First-principles data

MgCdZn2O4 in P3m1 by PBEsol+D3(BJ) → calculated smallest direct gap 0.346 eV
Pt2PdNiSi4 in Pm, at 20 GPa by MACE-MPA-0 (machine-learned potential) → volume 13.2 Å³/atom
Cu2InScO4 in P2/m, on the lattice of Cu2InAlO4 by PBE0 → calculated band gap 3.86 eV
Nb3Ta3PtAl in R3, No. 146 by r2SCAN → density of states within about 0.2 eV of the Fermi level 1.194 states/eV per atom
zinc-blende AlP in F-43m, +3.6% uniaxial strain along [110] by LDA → volume 20.4 Å³/atom
W2Nb2Se7Te in P3m1, No. 156 by GFN1-xTB (tight binding) → lowest optical phonon at the zone centre (negative if imaginary) 10.17 cm⁻¹
TiSnS4 in P-3m1, No. 164 by MACE-MPA-0+D3(BJ) (machine-learned potential) → lowest optical phonon at the zone centre (negative if imaginary) 37.28 cm⁻¹
FeNiB2 in Imma, No. 74, biaxial ε_∥ = +4.5%, (001) plane by SevenNet-l3i5 (machine-learned potential) → energy relative to the unstrained cell 31.82 meV/atom, mean in-plane stress, positive in tension 13.91 GPa
ZrTaMn in Imma, No. 74 by PBE → longest distance from Mn to its first shell of neighbours 3.219 Å
beta-CuI in P-3m1, No. 164 by PET-OMat-S (machine-learned potential) (remark: doubtful: it includes the strain energy of another functional's geometry) → energy of formation -0.24 eV/atom; vs experimental value: CuI (F-43m): formation enthalpy = -67.8 kJ/mol, or -0.351 eV/atom (298.15 K)
MgZnSn2O6 in R3, No. 146, biaxial ε_∥ = +3%, (11-20) plane by SevenNet-0 (machine-learned potential) → energy relative to the unstrained cell 13.41 meV/atom, mean in-plane stress, positive in tension 5.716 GPa
NiCu in I4_1/amd, No. 141 by LDA → mean Fermi velocity 2.010 10⁵ m/s
Pd4Co2Si3 in Amm2, no spin by r2SCAN (remark: doubtful: it includes the strain energy of another functional's geometry) → energy relative to the ferromagnetic start 86.89 meV per Co atom
Ba4Se3O in Pm-3m, No. 221 by PBE → energy of formation -2.01 eV/atom
ZnGePAs in P3m1 by HSEsol → calculated band gap 0.00 eV
HfCoSi in F-43m, No. 216, cell parameters taken from VCoSi by WC → calculated band gap 0.00 eV